{"compound": "mercury tungsten oxide HgW6O18", "space_group": "Pmc2_1", "method": "HSE06", "formation energy from the elements [eV per atom]": -2.01}
{"compound": "intermetallic ZrNiCu2", "space_group": "Pmmn", "method": "r2SCAN", "formation energy from the elements [eV per atom]": -0.25}
{"compound": "Mo2SiO6", "space_group": "P21", "method": "r2SCAN", "formation energy from the elements [eV per atom]": -2.37}
{"compound": "thallium tungsten oxide Tl2W2O7", "space_group": "P-1", "method": "r2SCAN", "formation energy from the elements [eV per atom]": -1.97}
{"compound": "CuZrSbO5", "space_group": "Cmc2_1", "method": "r2SCAN+rVV10", "formation energy from the elements [eV per atom]": -2.04}
{"compound": "AlSnAsO4", "space_group": "P1", "method": "r2SCAN+rVV10", "formation energy from the elements [eV per atom]": -2.07}
{"compound": "lithium cadmium germanide Li2CdGe", "space_group": "P4/nmm", "method": "r2SCAN", "formation energy from the elements [eV per atom]": -0.27}
{"compound": "EuPtTiTe5", "space_group": "Pm", "method": "r2SCAN", "formation energy from the elements [eV per atom]": -0.90}
{"compound": "BiFe3O6", "space_group": "Pc", "method": "r2SCAN+U", "formation energy from the elements [eV per atom]": -1.59}
{"compound": "GaNbSbO5", "space_group": "C2/c", "method": "r2SCAN+rVV10", "formation energy from the elements [eV per atom]": -2.21}
{"compound": "intermetallic Mn4Fe5", "space_group": "I4/mmm", "method": "r2SCAN", "formation energy from the elements [eV per atom]": 0.03}
{"compound": "calcium cobalt oxide Ca3Co2O5", "space_group": "Amm2", "method": "r2SCAN+U", "formation energy from the elements [eV per atom]": -2.41}